Simulation summary

When the initial uptake of bis(ethylcyclopentadienyl)ruthenium after the inhibitor acetylacetone (enol) (100 Pa; a layer with a one-molecule gap in each cell wherever it stays) on bare Cu(111) versus methylated amorphous SiO2 (a model of SiOCH), with 2.8 Si-CH3 and 1.4 OH per nm² (precursor at 10 Pa) is calculated with transition-state theory on rev-vdW-DF2//r²SCAN+rVV10 (no better than guessing on published processes) (remark: this method missed its lab check on sticking probabilities; first steps on ideal surfaces, not a film's selectivity; one patch of a glass that a learned potential made; the limits are for a further step that takes 1 s or no time; the slab may have a lower form; this approach missed its lab check on selectivity; uptake on Cu(111) may be too high; uptake on SiOCH may be too high), the lower limit of log10 of the uptake rate on Cu(111) over that on SiOCH (150 °C) is 12.1, the lower limit of log10 of the uptake rate on Cu(111) over that on SiOCH (250 °C) is 11.2, the lower limit of log10 of the uptake rate on Cu(111) over that on SiOCH (350 °C) is 8.9, the upper limit of log10 of the uptake rate on Cu(111) over that on SiOCH (150 °C) is 17.2, the upper limit of log10 of the uptake rate on Cu(111) over that on SiOCH (250 °C) is 13.0 and the upper limit of log10 of the uptake rate on Cu(111) over that on SiOCH (350 °C) is 10.4.